DFT results

When Mn$_3$FeAu$_2$C$_2$ [Pm, No. 6] is calculated with rev-vdW-DF2 (remark: doubtful: it includes the strain energy of another functional's geometry), the enthalpy of mixing ΔH$_{mix}$ from the R$\bar{3}$m end members Mn$_2$AuC and Fe$_2$AuC is -8.320 meV per atom.